titanium nitride (Fm-3m, No. 225), ordered Ir-for-Ti substitution (1 per 8 Ti sites), neutral Ti7IrN8 cell of symmetry Fm-3m, in tension along [100], other stresses relaxed
functional: r²SCAN
energy relative to the unstrained structure at 1% tensile strain: 1.0 meV atom⁻¹
energy relative to the unstrained structure at 1.75% tensile strain: 2.8 meV atom⁻¹
energy relative to the unstrained structure at 2.5% tensile strain: 4.7 meV atom⁻¹
energy relative to the unstrained structure at 5% tensile strain: 13.0 meV atom⁻¹
energy relative to the unstrained structure at 7.5% tensile strain: 24.0 meV atom⁻¹
energy relative to the unstrained structure at 10% tensile strain: 39.0 meV atom⁻¹